Computed values

aminated monoclinic HfO2(001) slab with 3.8 NH2 and 3.8 OH per nm², both in bridge sites, Hf atom (in C6H18HfN3; bonded to 3 N, and to N and 2 O of the surface) of the adsorbed product of the step N-H* + Hf(NMe2)4 → N-Hf(NMe2)3* + HNMe2, coverage 0.95 per nm² / r2SCAN on r2SCAN+rVV10 geometries (remark: the surface is metastable, as it has a lower form; the product may have lower forms) / Bader charge on Hf in the ground state: 2.43 e / q_Bader(Hf) with the core hole (hole charge included): 2.45 e / Bader electrons gained by the adsorbate upon core-hole creation (overestimates the charge transfer): 0.35